compound  symmetry  case  functional  remark  direction-averaged lattice thermal conductivity κ_lat at room temperature from the HSE06 phonon BTE [W/m-K]  lattice contribution to the thermal conductivity at room temperature, minimized over direction (Boltzmann equation, HSE06 hybrid functional) [W/m-K]  anisotropy factor κ_lat(max)/κ_lat(min) at room temperature from the BTE with the HSE06 hybrid functional
orthorhombic vanadium monoxide  Pmmn  temperature: 300  Boltzmann equation in the hybrid HSE06  without scattering by spins  54.76  46.30  1.40